Formula & System & Theory & Remark & Result \\
\hline
slab model of the orthorhombic Pbcn HfO2 (111) surface (free-standing, 8 cation layers) & indexed with a = 4.9 Å, b = 5.7 Å, c = 5.2 Å, no adsorbates & LDA on r2SCAN+rVV10 geometries & not checked against measurements; it may have no barrier to the lower form; only metastable & surface energy (mean of both faces) 1.57 J/m2; energy relative to the bulk monoclinic (P21/c) phase 480.4 meV per cation; magnitude of the difference between its faces' vacuum levels 0.00 eV \\
perovskite SrTiO3 with 6 Ba for Sr and 6 Zr for Ti in 8 formula units & one quasi-random cell, stress-free, space group Cm, pseudocubic axes a ≤ b ≤ c & LDA & the same calculation in r2SCAN+rVV10 missed its lab check; the cell is polar, so this may be a frozen ferroelectric's response; omits the quantum motion that keeps real SrTiO3 non-polar & soft-mode frequency along a 120 cm-1; soft-mode frequency along b 120 cm-1; soft-mode frequency along c 68 cm-1; soft-mode share of the ionic permittivity along a 0.14; soft-mode share of the ionic permittivity along b 0.14; soft-mode share of the ionic permittivity along c 0.17 \\